DFT results

Within r²SCAN, Ba₄In₆O₁₃ (No. 45) (remark: signs depend on the cell's orientation) is found to have a d15 of 1.2 pC/N, a d24 of -8.2 pC/N, a d31 of 1.6 pC/N, a d32 of -4.8 pC/N and a d33 of 3.1 pC/N.